Calculated properties

r²SCAN+rVV10 gives P63/mmc Ti(10-10) on C2/m AlNbO4(20-1) a shortest interfacial contact distance of 1.99 Å and an interface dipole Δ of 1.87 eV.
r²SCAN+rVV10 with dielectric-dependent hybrid r²SCAN band edges predicts that cubic InP(110) covered by cubic CdS(110) (remark: this method missed its lab check) has a conduction band offset ΔEc (positive if lower in the substrate) of -0.04 eV. Measurements on the interface of InP with CdS find a conduction band offset of 0.3 eV (in size, (100) face, crystalline CdS on InP(100), photoemission).
r²SCAN+rVV10 gives Fd-3m PrPt2(110) on I-42d CuAlSe2(110) (remark: this method failed a lab check: work of separation) an interfacial work of separation of 1.82 J/m2.
DFT (r2SCAN) gives Hf2Au on BAs(001) an interface energy of 0.63 J/m2.
r²SCAN+rVV10 with HSE06 band edges predicts that monolayer WSe2 in contact with In(101) (remark: this method failed a lab check: a barrier's change between two contacts, against spectra) has an n-type SBH of 0.485 eV and a p-type SBH of 1.265 eV.
r²SCAN+rVV10 gives Pm-3m ScAl3(111) on C2/c Ta2O5(100) (remark: this method failed a lab check: work of separation) an interfacial work of separation of 1.36 J/m2.
r²SCAN with HSE06 band edges predicts that Ni2Si on Si(110), with Ir segregation (remark: this method failed its lab check) has an n-type SBH of 0.57 eV and a p-type SBH of 0.55 eV.
r²SCAN+rVV10 with HSE06 band edges gives P63/mmc WSe2(0001) on F-43m CuI(110) a valence band offset ΔEv (positive if lower in the substrate) of 0.48 eV and a conduction band offset ΔEc (positive if lower in the substrate) of -0.66 eV.
r²SCAN+rVV10 gives Pbca PdS2(001) on Pmc21 AlInN2(100) [wurtzite (11-20)] an interfacial work of separation of 0.81 J/m2, a shortest interfacial contact distance of 2.49 Å and an interface dipole Δ of -0.50 eV.
r²SCAN+rVV10 with HSE06 band edges predicts that the Pb(111)/Zr-terminated CaZrO3(010) interface has an n-type SBH of 2.15 eV.
r²SCAN with HSE06's opening gives the amorphous-SiO2/mostly crystalline HfO2 interface with an oxide layer of Be and Li in a 75:25 ratio (remark: a learned potential made the glass) a computed VBM-to-CBM gap of the slab of 5.056 eV.
r²SCAN+rVV10 gives Ru(0001) on BN(110) (zinc blende structure) an interfacial separation of 1.98 Å.
r²SCAN+rVV10 gives tetragonal Ti3Ge(100) on a tetragonal Fe2B(001) substrate an interfacial work of separation of 4.42 J/m2, a shortest interfacial contact distance of 2.16 Å and a CPD of -1.54 eV.
DFT (r2SCAN) predicts that RhSi on BAs(110) has an interface energy of 1.67 J/m2.
r²SCAN with HSE06 band edges gives LuSi on Si(001), with segregated In (remark: this method failed its lab check) an n-type SBH of 0.32 eV and a p-type SBH of 0.80 eV.
DFT (r2SCAN) gives TaW on a ZrO2 substrate (remark: a learned potential made the glass; this method failed a lab check: effective work function on HfO₂) an effective work function of 3.965 eV.
r²SCAN with HSE06 band edges gives ScRu on Si(110) (remark: this method failed its lab check) an n-type SBH of 0.25 eV and a p-type SBH of 0.87 eV.
r²SCAN+rVV10 gives the Ta(110)/MgF2(100) interface (remark: this method failed a lab check: a work of adhesion's change between two substrates) an interfacial work of separation of 0.72 J/m2, a work of adhesion (capped at twice the metal surface energy) of 0.72 J/m2 and a contact angle θ of 139 deg.
DFT (r2SCAN) predicts that S substituting for Si at the NiSi(010)/Si(001) interface (sheet concentration of 1.69×10¹⁴ atoms/cm²) (remark: a nearly equal site gives another shift; an idealized interface; this method failed its lab check) has an energy on the substitutional site in the interior of Si relative to the main interface site of 1.55 eV, an E(Si site, 7th Si atomic layer) − E(main interface site) of 1.49 eV, a substitutional impurity energy in the third atomic plane of silicon, referenced to the principal interface site of 0.74 eV, an energy for Si-site substitution in the second atomic layer of Si with respect to the main interfacial site of 0.00 eV, a site energy w.r.t. the main interface site (substitutional, 1st Si atomic layer) of 0.12 eV and an energy on the Si site in the first atomic layer of NiSi relative to the main interface site of 0.04 eV.
r²SCAN+rVV10 predicts that fcc Al(110) on an orthorhombic Sc2Te3(001) substrate has a shortest interfacial contact distance of 2.73 Å and an interface dipole Δ of -0.56 eV.
r²SCAN+rVV10 with HSE06 band edges predicts that half-Heusler TmNiSb(110) covered by tetragonal BiOF(001) (remark: 4f levels left out) has a valence band offset ΔEv (positive if lower in the substrate) of -3.03 eV.
r²SCAN+rVV10 gives Pmmn RuB2(001) on P63mc AlN(11-20) (remark: this method failed a lab check: work of separation) an interfacial work of separation of 1.99 J/m2.
r²SCAN+rVV10 gives fcc Co(100) on a tetragonal AgAlS2(103) substrate (remark: this method failed a lab check: work of separation) an interfacial work of separation of 1.83 J/m2.
r²SCAN+rVV10 predicts that monolayer WSSe (Se side down) in contact with Sn(101) has an unrelaxed work of separation W_sep of 0.355 J/m2, an interfacial spacing of 3.22 Å, a work function Φ of the contact of 4.391 eV and an E_vac(with sheet) − E_vac(without sheet) of 0.728 eV.
r²SCAN+rVV10 with HSE06 band edges gives Cmce Ba5Sb4(001) on P63/mmc BaAgP(10-10) a valence band offset ΔEv (positive if lower in the substrate) of -0.41 eV and a conduction band offset ΔEc (positive if lower in the substrate) of -0.43 eV.
a dielectric-dependent hybrid+SOC gives the LaAlO3/NaNbO3 interface, pseudomorphic on LSAT(001) a valence band offset ΔEv (positive if lower in the second layer) of 0.184 eV, a computed band gap of the first layer of 5.449 eV and a computed band gap of the second layer of 3.539 eV.
r²SCAN+rVV10 gives orthorhombic TiSi(001) on a monoclinic HfO2(10-1) substrate (remark: this method failed a lab check: work of separation) an interfacial work of separation of 1.38 J/m2.
r²SCAN+rVV10 gives In(101) on InTaO4(−111) (wolframite structure) an interfacial separation of 2.21 Å.
r²SCAN+rVV10 with HSE06 band edges gives I4/mmm Hf3Te2(001) on I4/mmm Ca4P2O(001) (remark: this method failed a lab check: a barrier's change between two metals on one substrate) an n-type SBH of 1.58 eV and a p-type SBH of 0.46 eV.
r²SCAN+rVV10 gives cubic Co2MnSi(110) on a rhombohedral NaHF2(01-12) substrate a shortest interfacial contact distance of 2.11 Å and an interface dipole Δ of 0.86 eV.
r²SCAN+rVV10 with HSE06 band edges predicts that Pnma LaInO3(001) on Pm-3m SrZrO3(110) has a valence band offset ΔEv (positive if lower in the substrate) of 0.40 eV and a conduction band offset ΔEc (positive if lower in the substrate) of -0.10 eV.
r²SCAN+rVV10 gives I-42d AgAlTe2(110) on I-42d CuInTe2(110), fit 3 an interfacial work of separation of 0.31 J/m2, a shortest interfacial contact distance of 2.34 Å and an interface dipole Δ of 0.07 eV.